First-principles data

r2SCAN gives V_Cu⁰ (next to 2 Au, 6 Cu and 4 Pt) in Pt2AuCu5 (I4/mmm, No. 139) (periodic cell with 32 atoms) an average DOS within approximately ±0.4 eV of the Fermi level of 0.422 states/eV per atom.
PBEsol predicts that Pt_Ni (next to 2 Cr, 2 Fe and 8 Ni) in CrFeNi6 (P4/mmm, No. 123) (1 out of 24) has an average DOS within approximately ±0.4 eV of the Fermi level of 1.135 states/eV per atom, a spin polarization ratio near the Fermi energy of 5.06 %, a M_tot per cell of 26.61 μ_B and a largest local spin magnetic moment μ_spin of 2.964 μ_B.
MS0 gives Ti_Al⁰ in TiNbAl2 (P4/mmm, No. 123) (periodic cell with 32 atoms) an average DOS within approximately ±0.4 eV of the Fermi level of 0.623 states/eV per atom.
PBEsol gives a neutral Zr vacancy (13-fold site) in Zr6MnSn2 (P-62m) (27-atom cell) an average DOS within approximately ±0.4 eV of the Fermi level of 1.042 states/eV per atom.
r2SCAN predicts that Pd3Ni3Ag2AuIn6 (R3, No. 146) has an average DOS within approximately ±0.4 eV of the Fermi level of 0.475 states/eV per atom and an enthalpy of mixing ΔH_mix from the P3m1 end members PdNiAuIn2 and PdNiAgIn2 of 0.999 meV/atom.
HSE06 predicts that Ni_Pt (next to 2 Cu and 10 Pt) in Pt8Cu (I4/mmm, No. 139) (Ni doping level: 12.5%) has an average DOS within approximately ±0.4 eV of the Fermi level of 0.596 states/eV per atom, a spin polarization ratio near the Fermi energy of -6.42 % and a largest local spin magnetic moment μ_spin of 1.451 μ_B.
optPBE-vdW predicts that Au_Ru (next to 6 Ru and 8 V) in V2Ru3Zn (P4/mmm, No. 123) (1 out of 12) has an average DOS within approximately ±0.4 eV of the Fermi level of 0.702 states/eV per atom.
HSE06 gives La_Ba in BaRh2Zn2 (I4/mmm, No. 139) (1 out of 5) an average DOS within approximately ±0.4 eV of the Fermi level of 0.221 states/eV per atom.
HSE06 gives Ni_Ge⁰ (next to 3 Co and 7 Ni) in CoNiGe (Pmc21, No. 26) (periodic cell with 24 atoms) an average DOS within approximately ±0.4 eV of the Fermi level of 0.242 states/eV per atom, a spin polarization ratio near the Fermi energy of 1.53 %, a M_tot per cell of 14.56 μ_B and a largest local spin magnetic moment μ_spin of 1.646 μ_B.
LDA predicts that MnP-type PdSi (Pnma) has an average DOS within approximately ±0.4 eV of the Fermi level of 0.282 states/eV per atom.
PBEsol predicts that Au_Al⁰ in Zr3Pt2AuAl3 (P31m, No. 157) (periodic cell with 54 atoms) has an average DOS within approximately ±0.4 eV of the Fermi level of 0.553 states/eV per atom.
HSE06 gives Ti2RuAl3 (P63/mmc) an average DOS within approximately ±0.4 eV of the Fermi level of 0.577 states/eV per atom.